Simulation summary

tetragonal KNaAu2H6 (potassium sodium gold hydride) (space group P4/nmm) by an independent-particle absorption spectrum (r²SCAN, shifted to HSE06's gap) => IPA optical dielectric constant 8.78, Δn(ω→0) in the IPA 0.840, n(0) (IPA) 2.96, spread of the absorption onset energy E_onset between polarisations 0.77 eV, calculated absorption onset offset E_onset − E_g 0.05 eV
Cd2WS4Br2 (space group Cm) by r²SCAN+rVV10 with independent particles and HSE06's gap => IPA optical dielectric constant 6.69, spread of the absorption onset energy E_onset between polarisations 0.31 eV, photovoltaic efficiency limit for an absorber thickness of 500 nm 17.4 %, α(589 nm) 0.00 per μm
NaBeSb (space group P63/mmc) by r²SCAN+rVV10 with independent particles and HSE06's gap => IPA optical dielectric constant 8.66, spread of the absorption onset energy E_onset between polarisations 0.00 eV, photovoltaic efficiency limit for an absorber thickness of 500 nm 12.7 %, α(589 nm) 0.00 per μm
InHfCl4F (space group C2/m) by r²SCAN+rVV10 with independent particles and G0W0's gap => IPA optical dielectric constant 3.49